RPBE//r²SCAN+rVV10 run on bare a-InGaZnO₄, etch step *In + *OH + HCl(g) → *In-Cl + H2O(g) (HCl turning OH into H2O, with its Cl going to In; once the site has reacted with 1 HCl), A = 1.16 nm² per surface cell (remark: not checked against measurements; one patch of a glass that a learned potential made; the reference surface relaxed to a lower form) finished: energy barrier from the adsorbed state = 0.34 eV, TS energy relative to separated reactants = 0.18 eV
r²SCAN+rVV10 run on Zn/Zr co-substituted wurtzite AlN with cation-site fractions of 8.33% Zn and 8.33% Zr, stress-free, Al₄₀Zn₄Zr₄N₄₈ SQS supercell, one configuration finished: v_L along c at constant D = 9.65 km s⁻¹
r²SCAN+rVV10 run on SiO₂(101) (α-cristobalite) with 4.9 F nm⁻², ligand transfer F* + SiCl2(CH3)2 → Cl* + SiFCl(CH3)2, which hands Cl to a top Si atom (originally bonded to 3 O and 1 F), A = 1.63 nm² per surface cell finished: interatomic Cl-Si distance in the activated complex (bond made by the reaction) = 2.44 Å, interatomic Si-F distance in the activated complex (bond made by the reaction) = 1.93 Å, Si-Cl separation at the saddle point (bond broken in the reaction) = 2.49 Å, F-Si separation at the saddle point (bond broken in the reaction) = 1.71 Å, ν_imag of the transition state (lower bound) = 102 cm⁻¹
r2SCAN meta-GGA run on Ag (Fm-3m), free-standing 3.08 nm thick (100) film, 15 atomic layers, 300 K, current along [011], by projection on atomic spheres finished: relative contribution of atomic layer 1 from the top to the ballistic conductance = 5.9 %, relative contribution of atomic layer 2 from the top to the ballistic conductance = 6.3 %, relative contribution of atomic layer 3 from the top to the ballistic conductance = 6.9 %, relative contribution of atomic layer 4 from the top to the ballistic conductance = 6.8 %, relative contribution of atomic layer 5 from the top to the ballistic conductance = 6.9 %, relative contribution of atomic layer 6 from the top to the ballistic conductance = 6.9 %
r²SCAN+rVV10 run on polar orthorhombic (Pca21) Hf₀.₅Zr₀.₅O₂ with In on 12.5% of the cation sites and Ta on 12.5% of the cation sites, cell and ions relaxed to zero stress, single Hf₁₂Zr₁₂In₄Ta₄O₆₄ SQS cell, single-domain state, 1 along the long axis, 3 along P measured from the fluorite phase (remark: not checked against measurements) finished: piezoelectric tensor element e33 = -1.69 C/m², piezoelectric tensor element e31 = -2.32 C/m², piezoelectric tensor element e32 = -1.70 C/m², piezoelectric tensor element e15 = -0.34 C/m², piezoelectric tensor element e24 = 0.63 C/m²
harmonic transition-state theory on RPBE//rev-vdW-DF2 run on Ru adatom formation via Ru(CH₃C(CH₂)C(CH₂)CH₂)* → Ru* + CH₃C(CH₂)C(CH₂)CH₂* on the Al-terminated (100) face of RuAl (remark: DFT didn't follow the whole path) finished: decadic logarithm of the forward rate coefficient in s⁻¹ at 200 °C = -0.2, decadic logarithm of the forward rate coefficient in s⁻¹ at 300 °C = 2.3, decadic logarithm of the forward rate coefficient in s⁻¹ at 400 °C = 4.0, lg(k_rev/s⁻¹) at 300 °C, site-normalised, unit coverages = 7.0
B2GP-PLYP-D3(BJ)//ωB97X-D3(BJ) run on splitting of a free SnBrI₃ molecule into neutral SnI₃ and Br fragments (remark: not checked against measurements) finished: ΔE_diss(0 K) = 2.84 eV
optB88-vdW//rev-vdW-DF2 run on the reaction cyclo[CCHCH(O)CHCHCH]* + O* → cyclo[CCCH(O)CHCHCH]* + OH* on Ru(10-15) (remark: not checked against measurements) finished: energy of reaction with all species adsorbed separately = 0.01 eV
r²SCAN+rVV10 run on Al(111)-supported Au3 cluster, most favorable stacked or standing-up configuration finished: minimum intra-cluster Au-Au bond length = 2.62 Å, shortest interatomic distance to Al in the surface = 2.48 Å, total Hirshfeld spin moment of the cluster = 0.0 Bohr magnetons, adhesion energy from a single-point free-cluster reference at the supported geometry (positive if bound) = 6.69 eV
r²SCAN+rVV10 run on SiF₄ adsorbed at the a-Al₂O₃ surface with an F density of 7.2 per nm², not dissociated, surface concentration 0.90E14 cm-2 (remark: one small patch, and a learned potential made the glass; the surface is metastable, as it has a lower form; at best metastable, as a reacted form is lower in r2SCAN+rVV10; a bond of the surface opens) finished: Bader net charge on the adsorbed molecule or its fragments = -0.13 e, shift in the local vacuum level above the surface upon adsorption = 0.08 eV
HSE06 hybrid DFT run on monoclinic zirconium dioxide, point defect Re_{Zr}, net spin moment: 2 μB for charge -1, 1 μB for charge -2, metastable defect configuration for charge -1 (remark: one charge is never the lowest (negative U); the spin is unsure) finished: offset ΔQ of the potential energy curve minima for charge states -1 and -2 = 3.30 amu^½ Å, maximum ionic displacement between the -1 and -2 charge states = 0.26 Å
r²SCAN+rVV10 run on Cu₂O(100) with bridging OH at an areal density of 5.6/nm², standing in for copper's native oxide, reaction O-H* + Ru(tmm)(CO)3 → O-Ru(CO)3(tmm·H)* (Ru(tmm)(CO)3 = tricarbonyl(trimethylenemethane)ruthenium) at a full inhibitor layer of acetylacetone (enol) (bound by Hacac + OH* → C5H7O2* + H2O; 2.8 per nm²), slab cell with a surface area of 1.43 nm² (remark: not checked against measurements) finished: energy change of reaction from isolated reactants to adsorbed products = 1.78 eV
HISS run on diamond-cubic germanium, point defect Mo_{Ge}, net magnetization 2 μB (q = 0), 1 μB (q = -1) (remark: the spin is unsure) finished: offset ΔQ of the potential energy curve minima for charge states 0 and -1 = 1.08 amu^½ Å, maximum ionic displacement between the 0 and -1 charge states = 0.04 Å
rev-vdW-DF2 run on SiH₄* dissociation to SiH₃* + H* on N(CH₃)₂/Mo(110) with 4.5 N(CH₃)₂ species/nm², lateral cell area: 1.12 nm² (remark: this method missed its lab check on clean surfaces' barriers; the layer rearranges into a higher form than its reference, and a lower one may exist) finished: reverse activation barrier from the separately adsorbed products = 1.37 eV, E_TS − E(gas-phase reactant) = -0.86 eV
ωB97M-V/SMD//B3LYP-D4 with 12 explicit outer waters run on the aqueous equilibrium [Ti(OH)4(H2O)2] + C3H7NO2 ⇌ [Ti(C3H6NO2)(OH)3(H2O)] + 2 H2O, ligand, in any protonation state: β-alaninate (remark: not checked against measurements, and ωB97M-V/SMD's mean absolute error on binding constants is 1.8 log units) finished: log10(K_eq) at T = 25 °C = 4.5, standard reaction Gibbs energy at 25 °C = -25.6 kJ/mol
HSE06-D3(BJ)//r²SCAN+rVV10 run on Br/Si(001)-(2×1), reaction H(g) + Br* → HBr(g) (abstraction by a radical) at a surface Si atom, lateral cell area of 2.36 nm² (remark: r2SCAN+rVV10 missed its lab check on barriers) finished: energy barrier measured from the adsorbed state = 0.19 eV, transition state energy with respect to the isolated reactants = 0.15 eV, reverse reaction barrier relative to the adsorbed product state = 0.74 eV, energetic span of the reaction path, desorption included (largest rise from any state to a later one) = 0.34 eV
transition-state theory on r²SCAN+rVV10 run on single adatom of Mo on W(110) with one quarter of its top-layer sites taken by Pd (remark: not checked against measurements; the added element's arrangement is assumed) finished: hop frequency per pathway in the easiest direction at 25 °C = 4.5e-10 s⁻¹, hop frequency per pathway in the easiest direction at 100 °C = 1.1e-05 s⁻¹, hop frequency per pathway in the easiest direction at 250 °C = 1.2 s⁻¹, hop frequency per pathway in the easiest direction at 400 °C = 690 s⁻¹
CCSD(T)//ωB97X-D3(BJ) run on the gas-phase dissociation SiMe2Et → SiMeEt + CH3 (remark: not checked against measurements) finished: ΔE_diss(0 K) = 2.64 eV
RPBE + transition-state theory with a kT/h prefactor run on Si₄O₅N₂ on Si(001), Si dangling bond (backed by three Si, a model of the Pb1 centre) near the interface, 1.0 Å into the Si from interface 2, total charge 0, reaction: among the atoms of Si-F + H2O, a step that breaks Si-F and Si-O and forms Si-O and Si-F (remark: one path at one site in one model; a more direct path may be much lower; not checked against measurements) finished: log10 of the forward rate per second (at 125 °C) = -16.8, log10 of the forward rate per second (at 400 °C) = -4.4, log10 of the reverse rate per second (at 125 °C) = -6.3, log10 of the reverse rate per second (at 400 °C) = 1.8
HSE06 on r²SCAN geometries run on amorphous 1:2:1 indium-gallium-zinc oxide, Ga atom (bonded to 4 O at 1.85 to 1.88 Å), no defects, quench #2 (remark: such values missed their lab check; a learned potential made the glass) finished: ⁷¹Ga NMR quadrupolar coupling parameter C_Q = -6.1 MHz
rev-vdW-DF2 run on single Pt adatom on a freestanding 1T-HfS₂ monolayer (remark: such values missed their lab check) finished: (2+/+) defect level above the top of the valence band = -0.47 eV, (2+/+) defect level below the bottom of the conduction band = 1.69 eV, vacuum-aligned ε(+2/+1) = -6.99 eV, (+/0) defect level above the top of the valence band = -0.03 eV, (+/0) defect level below the bottom of the conduction band = 1.25 eV, vacuum-aligned ε(+1/0) = -6.55 eV
r2SCAN meta-GGA run on monoclinic hafnia, point defect Ru_{Hf}, net spin moment: 1 μB for charge -3, 0 μB for charge -4, metastable defect configuration for charge -3 (remark: one charge is never the lowest (negative U); the carrier changes its orbital on the way; one vibration describes it poorly; such barriers missed their lab check, and real ones can be far lower) finished: classical electron capture barrier at charge -3 from the configuration coordinate diagram = 0.30 eV, E_b (Marcus), electron capture, q = -3 = 0.11 eV
DD-RSH-CAM run on beta-gallium(III) oxide, point defect Ni_{Ga}, 4i Wyckoff site, 6 O neighbours, mean distance 2.00 Å (remark: this method missed its lab check on levels) finished: no-phonon line energy for electron trapping by the defect in charge state 0 = 3.22 eV, Franck-Condon shift d_FC for capture of an electron by a center of charge 0 = 0.95 eV, mean phonon energy E_ph for capture of an electron by the 0 charge state = 79 meV, Huang–Rhys factor S (lower bound, electron capture, q = 0) = 12.1, classical electron capture barrier for charge state 0 = 1.35 eV, photoluminescence peak energy for radiative recombination of a conduction-band electron with the defect in charge state 0 = 2.27 eV
B2GP-PLYP-D3(BJ)//ωB97X-D3(BJ) run on formation of the MgH⁺/H⁻ ion pair in electron collisions with free MgH₂ molecules (remark: not checked against measurements) finished: reaction threshold energy from thermochemistry at 0 K = 9.33 eV
ωB97X-D3(BJ) run on vapor-phase conversion of SiH(CH₃)₃ and Si₂H₆ into SiH₂(CH₃)₂ and CH₃SiH₂SiH₃ by exchange of ligands finished: entropy change from separated reactants to the transition state on the singlet potential energy surface at 298 K and 1 bar = -168.1 J/(mol K), ZPE correction to the singlet barrier height measured from the isolated reactants = 8.0 kJ/mol
DFT (PBEsol) run on rhodium metal (Fm3̄m), ledge along [010] on the (100)-oriented surface, vicinal (501), 9.4 Å terraces, step height 1 ML, no reconstruction, Rh site with CN = 11 for r_cut = 3.20 Å finished: displacement Δz from the ideal bulk site along the outward normal of the vicinal surface = 0.03 Å, average bond length change relative to bulk = -0.8 %, centroid of the occupied d-projected DOS with respect to E_F = -3.00 eV
B2GP-PLYP-D3(BJ)//ωB97X-D3(BJ) run on gas-phase ion-pair formation e⁻ + SiMe3(OH) → SiMe2(OH)⁺ + CH3⁻ + e⁻ (remark: not checked against measurements) finished: reaction threshold energy from thermochemistry at 0 K = 10.05 eV
r²SCAN+rVV10 run on hydrogenated amorphous silicon carbide (a-SiC:H, 42 at.% H, Si₄₀C₄₄H₆₀ cell), reaction Si-H + H2O → Si-OH + H2 of one molecule with one Si-H bond, at one 1.49 Å bond picked for a low transition state, with the attacked Si bonded to H at 1.49, C at 1.86, C at 1.90 and C at 1.92 Å, and the leaving H to 1 Si, with the molecule beside it, before it reacts (remark: the glass is a bond-switching model) finished: separation between the Si under attack and the departing H = 1.49 Å, internuclear distance r between the attacked silicon and the oxygen of the attacking molecule = 3.79 Å, internuclear distance r from the transferred H to the O of the attacking molecule = 0.97 Å, leaving-H to transferred-H distance = 3.16 Å
PBEsol ΔSCF on r²SCAN+rVV10 geometries run on clean C54-TiSi₂(001), O atom (bonded to C, and to Ti of the surface) of intact adsorbed CoCp(CO)2, surface concentration Γ = 0.64 nm⁻² (remark: its lab check passed, but had no case like this; the thin slab distorts; the surface is metastable, as it has a lower form; at best metastable, as a reacted form is lower; a bond of the surface opens) finished: O 1s BE (vs. E_F, one-point calibration to experiment) = 531.68 eV
rev-vdW-DF2 run on CH3CHO adsorbed on Si-terminated CoSi2(111) (remark: this method missed its lab check on binding energies) finished: Gibbs adsorption energy within the harmonic approximation at 200 °C and 10 Pa = 0.34 eV, Gibbs adsorption energy within the harmonic approximation at 300 °C and 10 Pa = 0.62 eV, Gibbs adsorption energy within the harmonic approximation at 400 °C and 10 Pa = 0.90 eV
HSE06 hybrid DFT run on dysprosium-doped wurtzite AlN (16.7% of cation sites), stress-free, Al₄₀Dy₈N₄₈ SQS supercell, one configuration finished: ε_⊥^S (static, E ⊥ c) = 9.01, static dielectric constant parallel to c at constant strain, ε_∥^S = 11.20
ωB97X-D3(BJ) (ωB97X-V for some structures) run on gas-phase oxidative addition Ru(cymene) + SiH2Cl2 → Ru(SiH2Cl)(cymene)Cl, cymene: p-cymene finished: entropy change of the reaction at 298 K and 1 bar = -185.7 J/(mol K), ZPE contribution to the enthalpy of reaction = 8.1 kJ/mol